Simulation summary

[optB88-vdW//rev-vdW-DF2] reaction Ti(NH3)CpCl3* → Ti(NH2)CpCl3* + H* on N/Ti-terminated TiN(100) (remark: this method puts whole depositions too far uphill): reaction energy for separately adsorbed reactants and products = -0.51 eV